crystal; functional; minimum atom–atom distance between film and substrate [Å]; interface dipole [eV]
Fm-3m Co(111) on P-3m1 Ac2O3(0001); r²SCAN+rVV10; 1.96; 2.57